Simulation summary

BaTaRuAs2 (I-4m2), Si on the As site, 1 in 10 | PET-OMat-S (machine-learned potential) | substitutional energy: 0.8 eV
In3Cu2Co2Sb3 (P3m1), Ru on the Co site (next to 1 Cu, 1 In and 6 Sb), 1 in 6 | r²SCAN | a-axis length: 4.170 Å | lattice parameter c: 12.95 Å | ⟨dNN⟩ (dopant site, 8-fold coordination): 2.711 Å | ΔV_atom/V_atom: 0.992 %
Ag2ZnSiO4 (Pc), Ru on the Ag site (site 2 of 2), 12.5% Ru | HSE06 | calculated maximum gap around the Fermi energy: 0.574 eV | calculated highest occupied to lowest unoccupied eigenvalue gap: 0.357 eV | total magnetization of the cell: 3.001 μB | largest local spin magnetic moment μ_spin: 2.463 μB
SrRhPdP2 (I-4m2), (100) slab, 4.1 Å film | r²SCAN | surface energy γ: 0.8 J/m^2
BaScAuSe3 (Cmcm), Sr on the Ba site, 1 in 6 | r²SCAN | calculated maximum gap around the Fermi energy: 1.157 eV | calculated highest occupied to lowest unoccupied eigenvalue gap: 1.157 eV
Sr2PbSnO6 (P21/c), (010) slab, 8.8 Å film | HISS | calculated minimum direct energy gap: 2.780 eV
Mn2Fe3Ni3 (P4mm), Co on the Ni site (next to 4 Fe, 4 Mn and 4 Ni), 1 in 12 | r²SCAN (remark: doubtful) | substitutional energy: 0.2 eV
Ba8Pd3P (R-3m), neutral P antisite on the Pd site, 24-atom cell, from the pure elements | r2SCAN+SOC (remark: doubtful: it includes the strain energy of another functional's geometry) | formation energy: -1.7 eV
Nb4MoS10 (R3m), neutral S vacancy (site 5 of 10), 45-atom cell, from the pure elements | rev-vdW-DF2 (remark: doubtful: it includes the strain energy of another functional's geometry) | formation energy: 2.8 eV
ordered Cd0.25Hg0.75Se0.75Te0.25 (R3m), I on the Te site, 1 in 4 | r²SCAN | a-axis length: 8.873 Å | lattice parameter c: 11.01 Å | ⟨dNN⟩ (dopant site, 4-fold coordination): 3.090 Å | ΔV_atom/V_atom: 1.348 %
CuNiO2 (C2/m) | TASK (remark: doubtful) | largest local spin magnetic moment μ_spin: 1.533 μB
TaNb2VN4 (P3m1), neutral Nb vacancy defect (site 2 of 2), 32-atom cell | r²SCAN | DOS within ~0.4 eV of EF: 0.234 states/eV per atom